Simulation summary

At the r2SCAN+U level, CuO6Ru2 (space group Immm, orthorhombic) shows a ΔHf of -1.04 eV/atom. According to r2SCAN, B22C4Si3 (space group Cm, monoclinic) has a compression modulus of 215 GPa.